First-principles data

formula; space group; case; functional; remark; result
LiNO₃; R3̄c, no. 167; neutral N-site vacancy (V(N)), calculated in a cell of 40 atoms; PBEsol+D3; -; "total magnetization of the cell 1 μB; maximum local spin moment 0.375 μB"
HfNbTi₂O₈; Pmmm, no. 47; -; r²SCAN; -; "cell length a 3.050 Å; cell parameter along the b axis 6.651 Å; unit-cell edge length c 6.681 Å"
AgAl₃; C2/m, no. 12; (100) facet, 9.6 Å thick layer; GGA-PBEsol; doubtful: the k-mesh, or the interpolation on it, may be too coarse; density of states within about 0.2 eV of the Fermi energy 0.347 states/eV per atom
PbSi₅C₆; Cm, no. 8; substitutional Ga on the Si site (Ga(Si)) (site 3 of 5), on 1 of 10 sublattice sites; LDA; doubtful: it includes the strain energy of another functional's geometry; substitutional energy 1.98 eV